{"compound": "polar orthorhombic (Pca21) Hf0.5Zr0.5O2 with N on 3.12% of the anion sites and compensating vacancies on 1.56% of the O sites", "system": "(001) thin film, in-plane biaxial strain 0%, one Hf16Zr16O61N2 quasirandom supercell, homogeneous ferroelectric switching along the polar/spacer layer-exchange path", "method": "r2SCAN+rVV10", "V/N_cation at the transition state [Å3]": 33.66, "calculated E_gap (at the transition state) [eV]": 3.53}